Calculated properties

Compound	Symmetry	System	Theory	Remark	Formation energy [eV/atom]	experiment
gamma-InSe	R3m	sheet, 1 layer	rev-vdW-DF2	doubtful: it includes the strain energy of another functional's geometry	-0.4	-
Co2NiSi6	Immm, no. 71	-	MACE-MPA-0 (machine-learned potential)	-	-0.5	-
PtCu4Ca	P-6m2, no. 187	-	DFT-PBEsol	-	-0.3	-
ordered Sc0.6In0.4N	Immm, no. 71	-	DFT (LDA)	doubtful: it includes the strain energy of another functional's geometry	-1.4	-
PdPt3Ge2Si2	Pm, no. 6	-	rev-vdW-DF2	doubtful: it includes the strain energy of another functional's geometry	-0.5	-
Ta6Fe7	R-3m	-	SevenNet-l3i5 (machine-learned potential)	-	-0.3	-
α-tungsten monoboride	-	-	DFT-r2SCAN	-	-0.4	formation enthalpy = -66.1 kJ/mol (tetragonal, 298 K)
FeMnSSe	Pmm2, no. 25	-	DFT-r2SCAN	doubtful: it includes the strain energy of another functional's geometry	-0.3	-
MgLi2	Cmcm, no. 63	-	r²SCAN+D3(BJ)	-	0.0	-
alpha-dilithium oxide	-	-	DFT-r2SCAN	doubtful: it includes the strain energy of another functional's geometry	-1.9	formation enthalpy = -142.3 kcal/mol (298 K)
Pb2TeS	R-3m	-	WC	doubtful: it includes the strain energy of another functional's geometry	-0.4	-
Al2Ru4NbTi	R-3m, no. 166	-	DFT-r2SCAN	doubtful: it includes the strain energy of another functional's geometry	-0.8	-
Sn2Mn3Ta3	P-6m2, no. 187	-	PET-OMat-S (machine-learned potential)	-	0.1	-
titanium monosilicide	Cmmm, no. 65	-	WC	doubtful: it includes the strain energy of another functional's geometry	-0.6	TiSi (orthorhombic, Pnma): formation enthalpy = -0.85 eV/atom
RuSn2Ba3O9	P-3m1, no. 164	-	SevenNet-0 (machine-learned potential)	-	-2.0	-
yttrium tritelluride	Cmcm, no. 63	isolated sheet, 1-layer	PBE+D3(BJ)	-	-0.9	-
Cr3Ag2SeS5Te	P3, no. 143	-	MACE-MPA-0 (machine-learned potential)	-	-0.4	-
Bi4SSeTe4	C2/m, no. 12	-	PBE+D3(BJ)	-	-0.3	-
Nb2Ti2C3N	I4/mmm, no. 139	-	PET-OMat-S (machine-learned potential)	-	-0.9	-
In3Ga2P2As3	R3m	-	PET-OMAD-S (machine-learned potential)	-	-0.2	-
Ti3S4	P63/m	-	DFT-PBE	doubtful: it includes the strain energy of another functional's geometry	-1.5	-
Cu5Mg3	C222, no. 21	-	DFT (LDA)	-	0.0	-
cubic CsPbCl3	Pm-3m	-	DFT (LDA)	-	-1.6	-
D022-Ga3Ti	-	-	SevenNet-l3i5 (machine-learned potential)	-	-0.4	-